First-principles data

[DFT (r2SCAN)] Sc2Mg5Al [Amm2, No. 38]: ρλ along the worst axis = 21.1 ×10⁻¹⁶ Ω m²
[DFT (r2SCAN)] Rb2K2F5 [Cmce]: ρλ along the worst axis = 189 ×10⁻¹⁶ Ω m², degree of spin polarization of the current = -100 %